DFT results

Q: What does r2SCAN+D3(BJ) give for C22H32Se4 (P-1)?
A: The ΔH$_f$ is -0.1 eV/atom.

Task: estimate the r²SCAN result for Hf$_4$Fe$_3$Co (Pmmm, orthorhombic) (remark: doubtful: it includes the strain energy of another functional's geometry).
Answer: ΔH$_f$ -0.2 eV/atom